First-principles data

| Compound | Space group | Method | Rise of pressure for each kelvin at fixed volume and 300 K by a learned potential [MPa/K] |
|---|---|---|---|
| Ba3Hf2Ta2O12 | P-4m2 | PET-OMAD | 2.68 |
| cubic Cs2LiScBr6 | Fm-3m | PET-OMAD | 2.48 |
| FePaO4 | I41/amd | PET-OMat | 1.99 |